1. NaAg3SiSe4 in #215, in the NaAg3TiSe4 lattice: DFT (r2SCAN) mean distance to the closest neighbouring atom 2.500 Å, average of the 4 shortest interatomic distances from the Si site 2.324 Å
2. Mg2NiAg3 in #166, in the Mg2NiCu3 lattice: DFT (r2SCAN) mean distance to the closest neighbouring atom 2.569 Å, average of the 6 shortest interatomic distances from the Ag site 2.436 Å
3. PCl2Br in #1, in the AsCl2Br lattice: rVV10 mean distance to the closest neighbouring atom 2.154 Å, average of the 3 shortest interatomic distances from the P site 2.170 Å
4. Pd5AlGe in P4/mmm, on the lattice of Pd5SnGe: DFT (r2SCAN) mean distance to the closest neighbouring atom 2.613 Å, average of the 12 shortest interatomic distances from the Al site 2.803 Å
5. HfSi2 in #181, in the TaSi2 lattice: DFT (r2SCAN) mean distance to the closest neighbouring atom 2.567 Å, average of the 10 shortest interatomic distances from the Hf site 2.697 Å
6. ordered Rb0.8K0.2H in #166, -3% equibiaxial strain in (0001), other strain components zero: DFT (r2SCAN) mean distance to the closest neighbouring atom 2.899 Å, minimum distance from K to its nearest neighbors 2.831 Å, longest K–X distance (X = first-shell neighbor) 2.831 Å
7. La3NiAg2 in #123, in the Y3NiAg2 lattice: DFT-PBEsol mean distance to the closest neighbouring atom 2.994 Å, avg. 1NN shell distance (La site) 3.207 Å
8. InGa in Cmcm, on the lattice of InAl: DFT (r2SCAN) mean distance to the closest neighbouring atom 2.941 Å, average of the 12 shortest interatomic distances from the Ga site 2.998 Å
9. Al2Te5 in #9, in the In2Te5 lattice: r²SCAN+D3(BJ) mean distance to the closest neighbouring atom 2.658 Å, average of the 4 shortest interatomic distances from the Al site 2.673 Å
10. VMoSi in #46, in the TiMoSi lattice: DFT (r2SCAN) mean distance to the closest neighbouring atom 2.533 Å, average of the 15 shortest interatomic distances from the V site 2.935 Å
11. La2Ga2AlAs5 in #119, in the In2Ga2AlAs5 lattice: DFT (r2SCAN) mean distance to the closest neighbouring atom 2.464 Å, average of the 4 shortest interatomic distances from the La site 2.778 Å
12. MgGaAlSeSTe2 in #1, +1.5% equibiaxial strain in (010), other strain components zero: DFT (r2SCAN) mean distance to the closest neighbouring atom 2.440 Å, longest Ga–X distance (X = first-shell neighbor) 2.629 Å
13. SrPbF4 in #166, in the SrCaF4 lattice: DFT (r2SCAN) mean distance to the closest neighbouring atom 2.415 Å, average of the 8 shortest interatomic distances from the Pb site 2.456 Å
14. Ca2SrTi2O7 in I4/mmm, on the lattice of Ca2SrHf2O7: DFT (r2SCAN) mean distance to the closest neighbouring atom 2.134 Å, average of the 6 shortest interatomic distances from the Ti site 2.027 Å
15. Mg2Ga2Se3Te2 in #164, in the Mg2Al2Se3Te2 lattice: rev-vdW-DF2 mean distance to the closest neighbouring atom 2.547 Å, avg. 1NN shell distance (Ga site) 2.347 Å
16. cubic InP in #216, strained +2.4% in shear between [110] and [001]: DFT (r2SCAN) mean distance to the closest neighbouring atom 2.547 Å, minimum distance from P to its nearest neighbors 2.547 Å, longest P–X distance (X = first-shell neighbor) 2.567 Å
17. CuSn2Sb in R3m, on the lattice of AuSn2Sb: DFT (r2SCAN) mean distance to the closest neighbouring atom 2.780 Å, average of the 6 shortest interatomic distances from the Cu site 2.741 Å
18. LuNiF6 in #148, in the LuRhF6 lattice: DFT-PBEsol mean distance to the closest neighbouring atom 1.901 Å, average of the 6 shortest interatomic distances from the Ni site 1.870 Å
19. Al3As2Sb in Cmc21, on the lattice of Ga3As2Sb: DFT (r2SCAN) mean distance to the closest neighbouring atom 2.484 Å, average of the 4 shortest interatomic distances from the Al site 2.524 Å
20. NbPt2 in #71, strained +4.5% in shear between [100] and [001]: DFT (r2SCAN) mean distance to the closest neighbouring atom 2.775 Å, minimum distance from Nb to its nearest neighbors 2.775 Å, longest Nb–X distance (X = first-shell neighbor) 2.860 Å
21. CdIn2S4 in I-4, on the lattice of CdGa2S4: DFT-PBEsol mean distance to the closest neighbouring atom 2.441 Å, average of the 4 shortest interatomic distances from the In site 2.439 Å
22. Cd2MnS3 in #186, +3% equibiaxial strain in (11-20), other strain components zero: hybrid DFT (HSE06) (remark: not the ground state) mean distance to the closest neighbouring atom 2.545 Å, minimum distance from Cd to its nearest neighbors 2.579 Å, longest Cd–X distance (X = first-shell neighbor) 2.609 Å
23. wurtzite GaP in #186, +1.6% axial strain along [11-20] at fixed cross-section: DFT (r2SCAN) mean distance to the closest neighbouring atom 2.365 Å, minimum distance from P to its nearest neighbors 2.365 Å, longest P–X distance (X = first-shell neighbor) 2.375 Å
24. ZrRuZnIn in #216, in the ZrCoZnIn lattice: DFT (r2SCAN) mean distance to the closest neighbouring atom 2.757 Å, average of the 8 shortest interatomic distances from the Ru site 2.757 Å
25. ScInSe2 in #194, +2% equibiaxial strain in (0001), other strain components zero: hybrid DFT (HSE06) mean distance to the closest neighbouring atom 2.883 Å, minimum distance from Sc to its nearest neighbors 2.745 Å, longest Sc–X distance (X = first-shell neighbor) 2.745 Å
26. MgLaCuP2 in P3m1, -2.4% biaxial strain in the (11-20) plane, other dimensions held: DFT (r2SCAN) mean distance to the closest neighbouring atom 2.530 Å, minimum distance from Cu to its nearest neighbors 2.436 Å, longest Cu–X distance (X = first-shell neighbor) 2.532 Å
27. MoV2S6 in #148, in the MoSn2S6 lattice: rVV10 mean distance to the closest neighbouring atom 2.353 Å, average of the 6 shortest interatomic distances from the V site 2.508 Å
28. ferroelectric LiNbO3 in #161, strained +1.2% in shear between [0001] and [1-100]: DFT (r2SCAN) mean distance to the closest neighbouring atom 1.908 Å, minimum distance from Nb to its nearest neighbors 1.870 Å, longest Nb–X distance (X = first-shell neighbor) 2.160 Å
29. ordered Mg0.25Zn0.75O in #65, -3.6% axial strain along [100] at fixed cross-section: DFT (r2SCAN) mean distance to the closest neighbouring atom 2.089 Å, minimum distance from O to its nearest neighbors 2.077 Å, longest O–X distance (X = first-shell neighbor) 2.161 Å
30. ordered AlP0.4As0.6 in #119, in the Ga5P2As3 lattice: DFT (r2SCAN) mean distance to the closest neighbouring atom 2.410 Å, average of the 4 shortest interatomic distances from the Al site 2.416 Å
31. LuTaO4 in #88: DFT (r2SCAN) (remark: doubtful: two programs disagree under PBEsol) mean distance to the closest neighbouring atom 1.948 Å
32. ZrNbN2 in #123, strained +3.38% in shear between [110] and [001]: DFT (r2SCAN) mean distance to the closest neighbouring atom 2.248 Å, minimum distance from N to its nearest neighbors 2.248 Å, longest N–X distance (X = first-shell neighbor) 2.252 Å